Computed values

crystal & symmetry & case & method & result \\
\hline
Pd$_{6}$Sb$_{3}$Y$_{2}$ & P-62m, hexagonal & 121Sb Mössbauer resonance & r²SCAN & isomer shift against InSb (Sb) 2.11 mm/s; quadrupole coupling (Sb) 0.27 mm/s \\
ZnUSbO6 & P-31c & 121Sb Mössbauer spectrum & r²SCAN & isomer shift against InSb (Sb) 8.15 mm/s; quadrupole coupling (Sb) -0.63 mm/s; field gradient Vzz (Sb) 1.44 ×10²¹ V/m²; field gradient's asymmetry (Sb) 0.00 \\
Sb & Im-3m, cubic & 121Sb Mössbauer resonance & r²SCAN+rVV10 & isomer shift against InSb (Sb) -3.86 mm/s; quadrupole coupling (Sb) 0.00 mm/s \\
In$_{2}$SbTe & P4/mmm, tetragonal & 121Sb Mössbauer resonance & r²SCAN+rVV10 & isomer shift against InSb (Sb) -0.81 mm/s; quadrupole coupling (Sb) -0.68 mm/s \\
Li$_{2}$RbSb & Pmmn, orthorhombic & 121Sb Mössbauer resonance & r²SCAN+rVV10 & isomer shift against InSb (Sb) 1.70 mm/s; quadrupole coupling (Sb) -3.19 mm/s; field gradient Vzz (Sb) 7.28 ×10²¹ V/m²; field gradient's asymmetry (Sb) 0.47 \\
CaSbF6 & R-3 & 121Sb Mössbauer spectrum & r²SCAN & isomer shift against InSb (Sb) -2.65 mm/s; quadrupole coupling (Sb) 0.30 mm/s; field gradient Vzz (Sb) -0.69 ×10²¹ V/m²; field gradient's asymmetry (Sb) 0.01 \\
Cu$_{4}$MgSb & F-43m, cubic & 121Sb Mössbauer resonance & r²SCAN & isomer shift against InSb (Sb) -1.16 mm/s; quadrupole coupling (Sb) 0.00 mm/s \\
AlS$_{5}$SbSr$_{2}$ & Cmc2$_{1}$, orthorhombic & 121Sb Mössbauer resonance & r²SCAN & isomer shift against InSb (Sb) -7.57 mm/s; quadrupole coupling (Sb) 7.66 mm/s; field gradient Vzz (Sb) -17.5 ×10²¹ V/m²; field gradient's asymmetry (Sb) 0.06 \\
CrS$_{6}$Sb$_{2}$ & C2/m, monoclinic & 121Sb Mössbauer resonance & r²SCAN+rVV10 & isomer shift against InSb (Sb) -1.00 mm/s; quadrupole coupling (Sb) 1.26 mm/s; field gradient Vzz (Sb) -2.87 ×10²¹ V/m²; field gradient's asymmetry (Sb) 0.79 \\
Ba$_{7}$S$_{5}$Sb & Cmcm, orthorhombic & 121Sb Mössbauer resonance & r²SCAN+rVV10 & isomer shift against InSb (Sb) 1.03 mm/s; quadrupole coupling (Sb) 5.93 mm/s; field gradient Vzz (Sb) -13.5 ×10²¹ V/m²; field gradient's asymmetry (Sb) 0.41 \\
AgSb & Cmcm, orthorhombic & 121Sb Mössbauer resonance & r²SCAN+rVV10 & isomer shift against InSb (Sb) -2.80 mm/s; quadrupole coupling (Sb) -2.77 mm/s; field gradient Vzz (Sb) 6.32 ×10²¹ V/m²; field gradient's asymmetry (Sb) 0.50 \\
CaSb$_{2}$Zn$_{2}$ & P-3m1, trigonal & 121Sb Mössbauer resonance & r²SCAN+rVV10 & isomer shift against InSb (Sb) 1.42 mm/s; quadrupole coupling (Sb) 1.22 mm/s; field gradient Vzz (Sb) -2.79 ×10²¹ V/m²; field gradient's asymmetry (Sb) 0.00 \\
ZrSb & P63/mmc & 121Sb Mössbauer spectrum & r²SCAN+rVV10 & isomer shift against InSb (Sb) 1.63 mm/s; quadrupole coupling (Sb) -1.25 mm/s; field gradient Vzz (Sb) 2.84 ×10²¹ V/m²; field gradient's asymmetry (Sb) 0.00 \\
Rh$_{3}$Sb$_{4}$Sr$_{2}$ & Fmmm, orthorhombic & 121Sb Mössbauer resonance & r²SCAN & isomer shift against InSb (Sb) -0.38 mm/s; quadrupole coupling (Sb) 9.83 mm/s; field gradient Vzz (Sb) -22.4 ×10²¹ V/m²; field gradient's asymmetry (Sb) 0.20 \\
Mn$_{2}$O$_{24}$P$_{6}$SbV$_{3}$ & P1, triclinic & 121Sb Mössbauer resonance & r²SCAN & isomer shift against InSb (Sb) 9.49 mm/s; quadrupole coupling (Sb) -0.24 mm/s; field gradient Vzz (Sb) 0.55 ×10²¹ V/m²; field gradient's asymmetry (Sb) 0.80 \\
BaInO$_{6}$SbSr & F-43m, cubic & 121Sb Mössbauer resonance & r²SCAN & isomer shift against InSb (Sb) 8.63 mm/s; quadrupole coupling (Sb) 0.00 mm/s \\